Computed values

Task: estimate the r²SCAN result for Ti2Ag2In (space group I4/mmm).
Answer: largest local moment 0.98 μ_B, magnetic polarization J 0.00 T, modulus of the electron spin polarization P(E_F) 0.0 % and min(E_non-FM) − E_FM -16 meV per magnetic atom

Task: estimate the r²SCAN result for Li2MnSn (space group Fm-3m).
Answer: largest local moment 4.39 μ_B, magnetic polarization J 0.00 T, modulus of the electron spin polarization P(E_F) 0.0 % and min(E_non-FM) − E_FM -15 meV per magnetic atom

Task: estimate the r²SCAN result for LiCrHf2N4 (space group I-4m2).
Answer: largest local moment 2.42 μ_B, magnetic polarization J 0.00 T and min(E_non-FM) − E_FM -106 meV per magnetic atom

Q: What does r²SCAN give for cubic perovskite PbMoO3 (space group Pm-3m)?
A: The largest local moment is 0.84 μ_B, the magnetic polarization J is 0.00 T, the modulus of the electron spin polarization P(E_F) is 0.0 % and the min(E_non-FM) − E_FM is -145 meV per magnetic atom.

Task: estimate the r²SCAN result for Li4(O2)F3 (space group P-6m2) (remark: the magnetic order is undecided).
Answer: largest local moment 0.34 μ_B, magnetic polarization J 0.16 T, modulus of the electron spin polarization P(E_F) 100 % and min(E_non-FM) − E_FM 0.0 meV per magnetic atom

Task: estimate the r²SCAN result for ScNi4SnH (space group F-43m) (remark: the magnetic order is undecided).
Answer: largest local moment 0.12 μ_B, magnetic polarization J 0.05 T, modulus of the electron spin polarization P(E_F) 12 % and min(E_non-FM) − E_FM 1.8 meV per magnetic atom

Q: What does r²SCAN+rVV10 give for CsMn4As3 (space group P4/mmm)?
A: The largest local moment is 3.96 μ_B, the magnetic polarization J is 0.00 T and the min(E_non-FM) − E_FM is -393 meV per magnetic atom.

Q: What does r²SCAN give for Sc3Tc (space group P4/mmm)?
A: The largest local moment is 0.57 μ_B, the magnetic polarization J is 0.00 T, the modulus of the electron spin polarization P(E_F) is 0.0 % and the min(E_non-FM) − E_FM is -12 meV per magnetic atom.